{"formula": "monoclinic PtSn4S8Se2", "sg": "Cm", "case": "P atom occupying a Se lattice site (site 2 of 2), sublattice concentration 1/4", "xc": "r2SCAN+D3(BJ)", "unit cell dimension a [angstrom]": 22.22, "b-axis lattice constant [angstrom]": 3.685, "cell parameter along the c axis [angstrom]": 8.627, "average nearest-neighbor distance at the 3-coordinate dopant site [angstrom]": 2.578, "change in cell volume per atom [%]": -2.016}
{"formula": "orthorhombic W5NbTa4", "sg": "Cmmm", "xc": "DFT-PBEsol", "enthalpy of formation [eV per atom]": -0.09}
{"formula": "monoclinic ZnNa2O2", "sg": "P21/c", "case": "neutral Na vacancy defect (site 2 of 2), supercell size: 40 atoms", "xc": "DD-RSH-CAM", "theoretical largest spacing between adjacent energy levels near the Fermi level [eV]": 2.581, "theoretical E_gap (HOMO-LUMO) [eV]": 2.056, "net spin magnetic moment per cell [μ_B]": 1, "max. atomic spin moment m_s [μ_B]": 0.795}
{"formula": "hexagonal In3Zr3Sc", "sg": "P63/m", "case": "(0001) facet, 9.8-Å-thick slab", "xc": "DFT-r2SCAN", "surface energy per unit area [J/m2]": 1.23}
{"formula": "orthorhombic NbCa5N4F2", "sg": "Amm2", "xc": "r2SCAN+SOC", "density of electronic states g(E) within roughly 0.4 eV on either side of the Fermi level [states/eV per atom]": 0.196}
{"formula": "orthorhombic FeTlBr4", "sg": "Pnna", "xc": "SevenNet-0 (machine-learned potential)", "remark": "not the ground state", "enthalpy of formation [eV per atom]": -0.80}
{"formula": "HfZr4TiN6", "sg": "Pm", "case": "B substituting for N (next to 2 Ti and 4 Zr), 1 in 12", "xc": "DFT-PBEsol", "density of electronic states g(E) within roughly 0.4 eV on either side of the Fermi level [states/eV per atom]": 0.325}
{"formula": "TaRh2Al", "sg": "I4/mmm", "case": "(100) surface, 8.1 Å film", "xc": "DFT-r2SCAN", "density of electronic states g(E) within roughly 0.2 eV on either side of the Fermi level [states/eV per atom]": 0.665}